Calculated properties

Compound	Symmetry	Method	Result
tetragonal AgGa5S8	P-42m	r2SCAN meta-GGA	Ag 4d electron count per atom (filled states) 9.8; centroid of the occupied Ag 4d PDOS (E_VBM = 0) -2.87 eV; Ga 4s electron count per atom (filled states) 1.0; centroid of the occupied Ga 4s PDOS (E_VBM = 0) -8.21 eV; Ga 4p electron count per atom (filled states) 1.7; S 3p electron count per atom (filled states) 4.6
Au2InSb	Pm	r2SCAN meta-GGA	Sb 5s electron count per atom (filled states) 1.8; barycentre of the filled part of the Sb 5s band referenced to the Fermi energy -9.20 eV; Sb 5p electron count per atom (filled states) 3.3; barycentre of the filled part of the Sb 5p band referenced to the Fermi energy -3.63 eV
orthorhombic ordered Zr0.25Ti0.75Ru	Pmmm	r2SCAN meta-GGA	Zr 4d electron count per atom (filled states) 3.0; barycentre of the filled part of the Zr 4d band referenced to the Fermi energy -3.17 eV; Ti 3d electron count per atom (filled states) 2.7; barycentre of the filled part of the Ti 3d band referenced to the Fermi energy -2.68 eV; Ru 4d electron count per atom (filled states) 7.4; barycentre of the filled part of the Ru 4d band referenced to the Fermi energy -2.97 eV
NpO(SO4)	C2/c	r²SCAN+U	Np 6d electron count per atom (filled states) 1.3; centroid of the occupied Np 6d PDOS (E_VBM = 0) -4.51 eV; Np 5f electron count per atom (filled states) 3.8; centroid of the occupied Np 5f PDOS (E_VBM = 0) -0.91 eV; S 3p electron count per atom (filled states) 1.2; centroid of the occupied S 3p PDOS (E_VBM = 0) -7.75 eV
CsRbNaAs	P-3m1	r²SCAN+rVV10	Cs 5p electron count per atom (filled states) 5.9; centroid of the occupied Cs 5p PDOS (E_VBM = 0) -9.62 eV; Rb 4p electron count per atom (filled states) 6.0; centroid of the occupied Rb 4p PDOS (E_VBM = 0) -12.02 eV; As 4s electron count per atom (filled states) 1.8; centroid of the occupied As 4s PDOS (E_VBM = 0) -8.36 eV
orthorhombic K2GeP2	Ibam	r²SCAN+rVV10	K 3p electron count per atom (filled states) 6.0; centroid of the occupied K 3p PDOS (E_VBM = 0) -14.42 eV; Ge 4s electron count per atom (filled states) 1.3; centroid of the occupied Ge 4s PDOS (E_VBM = 0) -9.36 eV; Ge 4p electron count per atom (filled states) 2.5; P 3p electron count per atom (filled states) 4.1
La6RhAl2	P-62m	r2SCAN meta-GGA	La 5d electron count per atom (filled states) 2.3; barycentre of the filled part of the La 5d band referenced to the Fermi energy -1.29 eV; La 4f electron count per atom (filled states) 0.1; barycentre of the filled part of the La 4f band referenced to the Fermi energy -1.14 eV; Rh 4d electron count per atom (filled states) 8.3; barycentre of the filled part of the Rh 4d band referenced to the Fermi energy -2.65 eV
tetragonal La4PtZn3	P4/mmm	r2SCAN meta-GGA	Zn 3d electron count per atom (filled states) 9.9; barycentre of the filled part of the Zn 3d band referenced to the Fermi energy -7.16 eV
trigonal ScMg3Cu8	P3m1	r2SCAN meta-GGA	Sc 3d electron count per atom (filled states) 2.1; barycentre of the filled part of the Sc 3d band referenced to the Fermi energy -2.14 eV; Cu 3d electron count per atom (filled states) 9.8; barycentre of the filled part of the Cu 3d band referenced to the Fermi energy -3.21 eV
LaMg2PtAu	I4mm	r2SCAN meta-GGA	Au 5d electron count per atom (filled states) 9.7; barycentre of the filled part of the Au 5d band referenced to the Fermi energy -5.17 eV
tetragonal Lu2Ti2O5Se2	I4/mmm	r2SCAN meta-GGA	Lu 5d electron count per atom (filled states) 1.5; centroid of the occupied Lu 5d PDOS (E_VBM = 0) -3.55 eV; Lu 4f electron count per atom (filled states) 14; centroid of the occupied Lu 4f PDOS (E_VBM = 0) -4.24 eV; Ti 3d electron count per atom (filled states) 2.0; centroid of the occupied Ti 3d PDOS (E_VBM = 0) -5.58 eV
CsRb2GdF6	C2/m	r2SCAN meta-GGA	Cs 5p electron count per atom (filled states) 5.9; centroid of the occupied Cs 5p PDOS (E_VBM = 0) -5.17 eV; Rb 4p electron count per atom (filled states) 6.0; centroid of the occupied Rb 4p PDOS (E_VBM = 0) -7.85 eV; Gd 5d electron count per atom (filled states) 1.0; centroid of the occupied Gd 5d PDOS (E_VBM = 0) -1.94 eV
double perovskite Sr2MnUO6	-	r²SCAN+U	O 2p electron count per atom (filled states) 4.9; centroid of the occupied O 2p PDOS (E_VBM = 0) -3.25 eV
hexagonal Y3Sc3CoIn2	P-62m	r2SCAN meta-GGA	In 5s electron count per atom (filled states) 1.2; barycentre of the filled part of the In 5s band referenced to the Fermi energy -5.59 eV; In 5p electron count per atom (filled states) 2.7; barycentre of the filled part of the In 5p band referenced to the Fermi energy -1.55 eV
orthorhombic SrGeO2S	Cmcm	r2SCAN meta-GGA	Ge 4s electron count per atom (filled states) 0.7; centroid of the occupied Ge 4s PDOS (E_VBM = 0) -8.14 eV; Ge 4p electron count per atom (filled states) 1.2; centroid of the occupied Ge 4p PDOS (E_VBM = 0) -5.04 eV; O 2p electron count per atom (filled states) 5.1; centroid of the occupied O 2p PDOS (E_VBM = 0) -3.09 eV
Dy2W3O12	C2/c	r2SCAN meta-GGA	Dy 5d electron count per atom (filled states) 1.1; centroid of the occupied Dy 5d PDOS (E_VBM = 0) -3.03 eV; W 5d electron count per atom (filled states) 3.1; centroid of the occupied W 5d PDOS (E_VBM = 0) -3.83 eV; O 2p electron count per atom (filled states) 4.8; centroid of the occupied O 2p PDOS (E_VBM = 0) -2.16 eV
rhombohedral LiCa2AtO6	R-3	r2SCAN meta-GGA	At 6p electron count per atom (filled states) 1.5; centroid of the occupied At 6p PDOS (E_VBM = 0) -5.00 eV; O 2p electron count per atom (filled states) 5.1; centroid of the occupied O 2p PDOS (E_VBM = 0) -1.56 eV
triclinic BaFeBP2O9	P-1	r²SCAN+U	P 3p electron count per atom (filled states) 1.1; centroid of the occupied P 3p PDOS (E_VBM = 0) -5.66 eV; O 2p electron count per atom (filled states) 5.1; centroid of the occupied O 2p PDOS (E_VBM = 0) -3.19 eV
orthorhombic La3Ir2Pd2Ge4	Immm	r2SCAN meta-GGA	La 5d electron count per atom (filled states) 2.0; barycentre of the filled part of the La 5d band referenced to the Fermi energy -2.63 eV; La 4f electron count per atom (filled states) 0.2; barycentre of the filled part of the La 4f band referenced to the Fermi energy -1.93 eV; Ir 5d electron count per atom (filled states) 8.0; barycentre of the filled part of the Ir 5d band referenced to the Fermi energy -3.20 eV
Mn2GeTe4 olivine	-	r²SCAN+rVV10	Mn 3d electron count per atom (filled states) 5.4; barycentre of the filled part of the Mn 3d band referenced to the Fermi energy -3.55 eV; Ge 4s electron count per atom (filled states) 1.5; barycentre of the filled part of the Ge 4s band referenced to the Fermi energy -9.82 eV; Ge 4p electron count per atom (filled states) 2.4; Te 5s electron count per atom (filled states) 1.8
monoclinic C4H12AlLi	P21/c	r²SCAN+rVV10	Al 3p electron count per atom (filled states) 1.4; C 2p electron count per atom (filled states) 3.8; centroid of the occupied C 2p PDOS (E_VBM = 0) -2.84 eV; H 1s electron count per atom (filled states) 0.8; centroid of the occupied H 1s PDOS (E_VBM = 0) -5.82 eV
Pd9Cu2Te	P4/mmm	r2SCAN meta-GGA	Te 5p electron count per atom (filled states) 3.8; barycentre of the filled part of the Te 5p band referenced to the Fermi energy -5.48 eV
orthorhombic Ba4As	Fdd2	r²SCAN+rVV10	Ba 5p electron count per atom (filled states) 6.0; barycentre of the filled part of the Ba 5p band referenced to the Fermi energy -14.60 eV; As 4s electron count per atom (filled states) 1.9; barycentre of the filled part of the As 4s band referenced to the Fermi energy -9.99 eV; As 4p electron count per atom (filled states) 5.0; barycentre of the filled part of the As 4p band referenced to the Fermi energy -2.14 eV
orthorhombic Rh2GeSb	Pmn21	r2SCAN meta-GGA	Rh 4d electron count per atom (filled states) 8.4; barycentre of the filled part of the Rh 4d band referenced to the Fermi energy -2.89 eV; Ge 4s electron count per atom (filled states) 1.5; barycentre of the filled part of the Ge 4s band referenced to the Fermi energy -8.99 eV; Ge 4p electron count per atom (filled states) 2.6; barycentre of the filled part of the Ge 4p band referenced to the Fermi energy -3.71 eV
orthorhombic Hf6Zr3N	Cmc21	r2SCAN meta-GGA	Hf 5d electron count per atom (filled states) 2.9; barycentre of the filled part of the Hf 5d band referenced to the Fermi energy -1.59 eV; Zr 4d electron count per atom (filled states) 3.0; barycentre of the filled part of the Zr 4d band referenced to the Fermi energy -1.60 eV; N 2p electron count per atom (filled states) 4.1; barycentre of the filled part of the N 2p band referenced to the Fermi energy -5.13 eV
orthorhombic Y3InTe6	Cmc21	r²SCAN+rVV10	Y 4d electron count per atom (filled states) 1.8; In 5s electron count per atom (filled states) 1.1; centroid of the occupied In 5s PDOS (E_VBM = 0) -6.17 eV; In 5p electron count per atom (filled states) 1.7; Te 5s electron count per atom (filled states) 1.7; centroid of the occupied Te 5s PDOS (E_VBM = 0) -10.71 eV
triclinic C16H11FO4	P-1	r²SCAN+rVV10	F 2p electron count per atom (filled states) 5.3; centroid of the occupied F 2p PDOS (E_VBM = 0) -6.37 eV
orthorhombic Y2VO5	P212121	r²SCAN+U	Y 4d electron count per atom (filled states) 1.1; centroid of the occupied Y 4d PDOS (E_VBM = 0) -3.91 eV; V 3d electron count per atom (filled states) 2.9; centroid of the occupied V 3d PDOS (E_VBM = 0) -3.77 eV; O 2p electron count per atom (filled states) 4.9; centroid of the occupied O 2p PDOS (E_VBM = 0) -3.51 eV
tetragonal La2Zn3GaAl4	P-4m2	r2SCAN meta-GGA	La 5d electron count per atom (filled states) 2.5; barycentre of the filled part of the La 5d band referenced to the Fermi energy -2.28 eV; La 4f electron count per atom (filled states) 0.2; barycentre of the filled part of the La 4f band referenced to the Fermi energy -1.67 eV; Zn 3d electron count per atom (filled states) 9.9; barycentre of the filled part of the Zn 3d band referenced to the Fermi energy -7.75 eV
triclinic Ba2MgFe2B2P4O18	P1	r²SCAN+U	Ba 5p electron count per atom (filled states) 5.9; centroid of the occupied Ba 5p PDOS (E_VBM = 0) -12.45 eV; Fe 3d electron count per atom (filled states) 6.2; centroid of the occupied Fe 3d PDOS (E_VBM = 0) -3.50 eV; B 2p electron count per atom (filled states) 1.1; centroid of the occupied B 2p PDOS (E_VBM = 0) -7.15 eV
Rb2Cd2Po2S	C2/m	r²SCAN+rVV10	Rb 4p electron count per atom (filled states) 6.0; centroid of the occupied Rb 4p PDOS (E_VBM = 0) -10.79 eV; Cd 4d electron count per atom (filled states) 10; centroid of the occupied Cd 4d PDOS (E_VBM = 0) -8.23 eV; Po 6p electron count per atom (filled states) 5.1; centroid of the occupied Po 6p PDOS (E_VBM = 0) -1.43 eV
Ba3SrSn2	Ibam	r2SCAN meta-GGA	Ba 5p electron count per atom (filled states) 6.0; centroid of the occupied Ba 5p PDOS (E_VBM = 0) -14.46 eV; Sn 5s electron count per atom (filled states) 1.7; centroid of the occupied Sn 5s PDOS (E_VBM = 0) -6.48 eV; Sn 5p electron count per atom (filled states) 4.4; centroid of the occupied Sn 5p PDOS (E_VBM = 0) -1.08 eV